{"formula": "VC", "sg": "Fm-3m", "case": "interstitial O, most stable site, O takes a site of C and pushes that atom out, O next to 6 V and 1 C, host C displaced off the lattice sites, O taken from H2O with release of H2", "xc": "r2SCAN+rVV10 on rescaled r2SCAN geometries", "remark": "not checked against measurements; run without spin, though r2SCAN would give the crystal moments", "E_sol (no ZPE) [eV]": 2.67, "ZPE-corrected solution energy (ZPE from r2SCAN) [eV]": 2.43}
{"formula": "excess Tl atom in non-crystalline Al₂O₃", "case": "charge state +2, E_F at midgap, averaged over the lowest-energy site of each cell", "xc": "r2SCAN", "remark": "not checked against measurements; a learned potential made the glass; charge or spin leaves the guest in some cells; the glass settled further in some cells", "solution energy referenced to bulk Tl [eV]": 3.09, "solution energy relative to a free Tl atom [eV]": 1.00}
{"formula": "excess Ru atom in non-crystalline GeO₂", "case": "charge state +2, E_F at midgap, averaged over the lowest-energy site of each cell", "xc": "HSE06 on r2SCAN geometries", "remark": "not checked against measurements; a learned potential made the glass", "solution energy relative to a free Ru atom [eV]": -3.72}
{"formula": "RhAl", "sg": "Pm-3m", "case": "Mn on Rh's site, rich limits set by the pure elements or spontaneous vacancies, ignoring other compounds", "xc": "optB86b-vdW on r2SCAN geometries", "remark": "not checked against measurements", "solution energy of Mn under Rh-rich conditions, relative to bulk Mn [eV]": 1.35, "solution energy of Mn under Al-rich conditions, relative to bulk Mn [eV]": -0.39}
{"formula": "VSi2", "sg": "P6222", "case": "interstitial P, most stable site, P next to 4 Si and 4 V, P taken from P2 gas", "xc": "r2SCAN+rVV10 on rescaled r2SCAN geometries", "remark": "not checked against measurements", "E_sol (no ZPE) [eV]": 2.92, "ZPE-corrected solution energy (ZPE from r2SCAN) [eV]": 2.97}
{"formula": "orthorhombic dinickel silicide (Ni₂Si)", "sg": "Pnma, #62", "case": "Fe_{Si}, Δμ_i ≤ 0 and vacancy E_f ≥ 0 as the only bounds on the rich limits, no limits from other compounds", "xc": "r2SCAN", "remark": "not checked against measurements", "solution energy of Fe under Ni-rich conditions, relative to bulk Fe [eV]": 0.00, "solution energy of Fe under Si-rich conditions, relative to bulk Fe [eV]": 1.58}
{"formula": "cubic nickel monoaluminide (NiAl)", "sg": "Pm3̄m, #221", "case": "Y_{Ni}, Δμ_i ≤ 0 and vacancy E_f ≥ 0 as the only bounds on the rich limits, no limits from other compounds", "xc": "r2SCAN", "remark": "not checked against measurements; may not be converged with the cell's size", "solution energy of Y under Ni-rich conditions, relative to bulk Y [eV]": 4.05, "solution energy of Y under Al-rich conditions, relative to bulk Y [eV]": 2.99}
{"formula": "hexagonal molybdenum monophosphide (MoP)", "sg": "P6̄m2, #187", "case": "Sn_{P}", "xc": "optB86b-vdW on r2SCAN geometries", "remark": "not checked against measurements", "heat of solution of tin (references: bulk Sn and bulk P) [eV]": 3.08}
{"formula": "RhSi", "sg": "Pnma", "case": "Nb on Rh's site", "xc": "r2SCAN", "remark": "not checked against measurements; may not be converged with the cell's size", "heat of solution of niobium (references: bulk Nb and bulk Rh) [eV]": 1.95}
{"formula": "hexagonal pentatitanium trisilicide (Ti₅Si₃)", "sg": "P6₃/mcm, #193", "case": "Cdᵢ", "xc": "RPBE on r2SCAN geometries", "remark": "not checked against measurements; it pushes an atom of Si off its site", "solution energy of Cd relative to bulk Cd [eV]": 2.43}
{"formula": "cubic cobalt disilicide (CoSi₂)", "sg": "Fm3̄m, #225", "case": "Ir_{Co}, Δμ_i ≤ 0 and vacancy E_f ≥ 0 as the only bounds on the rich limits, no limits from other compounds", "xc": "RPBE on r2SCAN geometries", "remark": "not checked against measurements", "solution energy of Ir under Co-rich conditions, relative to bulk Ir [eV]": 0.01, "solution energy of Ir under Si-rich conditions, relative to bulk Ir [eV]": -1.23}
{"formula": "tetragonal Ta₄N₅", "sg": "I4/m, #87", "case": "V_Ta–B complex, B coordination: 3 N, incl. E_f(V_Ta) vs. elemental Ta, B source: B₂H₆, H₂ released", "xc": "RPBE on rescaled r2SCAN geometries", "remark": "not checked against measurements", "E_sol (no ZPE) [eV]": 2.83, "ZPE-corrected solution energy (ZPE from r2SCAN) [eV]": 2.54}
{"formula": "amorphous La₂O₃ network", "case": "one He atom, at the minimum-energy site of one simulation cell, centre 2.8 Å from the closest atom of the guest-free glass, closest contact He···La = 2.82 Å", "xc": "rev-vdW-DF2 on r2SCAN+rVV10 geometries", "remark": "not checked against measurements; a learned potential made the glass", "incorporation energy E_inc (free-gas reference, negative means bound) [eV]": 0.06}
{"formula": "amorphous SiO_x (x = 1.5) in a supercell of composition Si₄₄O₆₆", "case": "one triplet O2 molecule, guest in the most stable position of one cell, its centre 2.82 Å from the nearest atom of the empty glass, nearest guest–host pair O–O at 2.83 Å", "xc": "PBE0-D3(BJ) on r2SCAN+rVV10 geometries", "remark": "not checked against measurements; the glass is a bond-switching model; the search can miss sites where the gas takes an electron or reacts", "incorporation energy E_inc (free-gas reference, negative means bound) [eV]": -0.14}
{"formula": "amorphous La₂Hf₂O₇ network", "case": "one H2O molecule, at the minimum-energy site of one simulation cell, centre 2.39 Å from the closest atom of the guest-free glass, closest contact H···O = 1.41 Å", "xc": "r2SCAN on r2SCAN+rVV10 geometries", "remark": "not checked against measurements; a learned potential made the glass; for the intact gas, which may also react with the glass; a lower site may be missing", "incorporation energy E_inc (free-gas reference, negative means bound) [eV]": -0.30}
{"formula": "NbAl3", "sg": "I4/mmm", "case": "Co on Nb's site, rich limits set by the pure elements or spontaneous vacancies, ignoring other compounds", "xc": "RPBE on r2SCAN geometries", "remark": "not checked against measurements", "solution energy of Co under Nb-rich conditions, relative to bulk Co [eV]": 1.51, "solution energy of Co under Al-rich conditions, relative to bulk Co [eV]": -0.17}
{"formula": "Nb", "sg": "Im-3m", "case": "Bi on Nb's site", "xc": "PBEsol on r2SCAN geometries", "remark": "not checked against measurements", "solution energy of Bi relative to bulk Bi [eV]": -0.05}
{"formula": "Ni2Al3", "sg": "P-3m1", "case": "La on Ni's site", "xc": "PBEsol on r2SCAN geometries", "remark": "not checked against measurements", "heat of solution of lanthanum (references: bulk La and bulk Ni) [eV]": 2.97}
{"formula": "cubic trinickel silicide (Ni₃Si)", "sg": "Pm3̄m, #221", "case": "Sc_{Ni}", "xc": "r2SCAN", "remark": "not checked against measurements", "heat of solution of scandium (references: bulk Sc and bulk Ni) [eV]": 0.50}
{"formula": "hexagonal titanium diboride (TiB₂)", "sg": "P6/mmm, #191", "case": "V_Ti–F complex, fluorine absorbed from gaseous F₂ at a site bordered by 1 B, counting the cost of creating the vacancy by moving one Ti to its elemental phase", "xc": "r2SCAN", "remark": "not checked against measurements", "E_sol (no ZPE) [eV]": 5.85, "heat of solution with zero-point correction [eV]": 5.89}
{"formula": "hexagonal niobium(III) nitride (NbN)", "sg": "P6̄m2, #187", "case": "Ptᵢ", "xc": "r2SCAN", "remark": "not checked against measurements; it pushes an atom of N off its site", "solution energy of Pt relative to bulk Pt [eV]": 11.40}
{"formula": "an extra Sb atom in amorphous Si3N4", "case": "charge +1, Fermi level at mid-gap, mean over cells' lowest sites", "xc": "r2SCAN+rVV10 on r2SCAN geometries", "remark": "not checked against measurements; a learned potential made the glass; the guest binds to a flaw of the glass in some cells", "solution energy relative to a free Sb atom [eV]": 0.25}
{"formula": "hexagonal rhenium (Re)", "sg": "P6₃/mmc, #194", "case": "Nᵢ, lowest-energy site, N coordinated by 6 Re, N from NH₃ with H₂ released", "xc": "RPBE on rescaled r2SCAN geometries", "remark": "the same calculation in r2SCAN missed its lab check on heats of solution", "E_sol (no ZPE) [eV]": 1.51, "ZPE-corrected solution energy (ZPE from r2SCAN) [eV]": 1.12}
{"formula": "extra beryllium atom in porous organosilicate glass (SiCOH) with a 2:3 methyl-to-Si ratio", "case": "defect charge 0, energetically preferred site of each cell, arithmetic mean over cells", "xc": "r2SCAN", "remark": "not checked against measurements; the glass is a bond-switching model", "solution energy referenced to bulk Be [eV]": 0.48, "solution energy relative to a free Be atom [eV]": -3.32}
{"formula": "an extra Co atom in amorphous MgSiO3", "case": "charge +2, Fermi level at mid-gap, mean over cells' lowest sites", "xc": "DD-PBE0 on r2SCAN geometries", "remark": "not checked against measurements; a learned potential made the glass; the glass settled further in some cells", "solution energy relative to a free Co atom [eV]": -3.67}
{"formula": "hexagonal dipalladium silicide (Pd₂Si)", "sg": "P6̄2m, #189", "case": "Be_{Pd}, most stable of the symmetry-inequivalent sites, chemical-potential limits from the pure elements or the onset of spontaneous vacancies, other compounds neglected", "xc": "optB86b-vdW on r2SCAN geometries", "remark": "not checked against measurements", "solution energy of Be under Pd-rich conditions, relative to bulk Be [eV]": 1.11, "solution energy of Be under Si-rich conditions, relative to bulk Be [eV]": 0.10}
{"formula": "cubic AlMo₃", "sg": "Pm3̄n, #223", "case": "Pd_{Al}, Δμ_i ≤ 0 and vacancy E_f ≥ 0 as the only bounds on the rich limits, no limits from other compounds", "xc": "RPBE on r2SCAN geometries", "remark": "not checked against measurements", "solution energy of Pd under Mo-rich conditions, relative to bulk Pd [eV]": 0.38, "solution energy of Pd under Al-rich conditions, relative to bulk Pd [eV]": 1.31}
{"formula": "cubic wolfram (W)", "sg": "Pm3̄n, #223", "case": "Beᵢ", "xc": "r2SCAN", "remark": "not checked against measurements", "solution energy of Be relative to bulk Be [eV]": 3.68}
{"formula": "amorphous Na₂Si₂O₅ network", "case": "one triplet O2 molecule, at the minimum-energy site of one simulation cell, centre 2.8 Å from the closest atom of the guest-free glass, closest contact O···Na = 2.62 Å", "xc": "PBE0-D3(BJ) on r2SCAN+rVV10 geometries", "remark": "not checked against measurements; a learned potential made the glass; the search can miss sites where the gas takes an electron or reacts", "incorporation energy E_inc (free-gas reference, negative means bound) [eV]": -0.04}
{"formula": "TiTaN2", "sg": "I41/amd", "case": "Cr on Ta's site, an ordered alloy", "xc": "optB86b-vdW on r2SCAN geometries", "remark": "not checked against measurements", "heat of solution of chromium (references: bulk Cr and bulk Ta) [eV]": 1.36}
{"formula": "excess Co atom in non-crystalline Y₂Si₂O₇", "case": "charge state +1, E_F at midgap, averaged over the lowest-energy site of each cell", "xc": "r2SCAN+rVV10 on r2SCAN geometries", "remark": "not checked against measurements; a learned potential made the glass", "solution energy referenced to bulk Co [eV]": 1.46, "solution energy relative to a free Co atom [eV]": -3.43}
{"formula": "tetragonal copper dialuminide (CuAl₂)", "sg": "I4/mcm, #140", "case": "La_{Cu}", "xc": "r2SCAN", "remark": "not checked against measurements; the whole cell distorts, so it may depend on the cell's size", "heat of solution of lanthanum (references: bulk La and bulk Cu) [eV]": 3.36}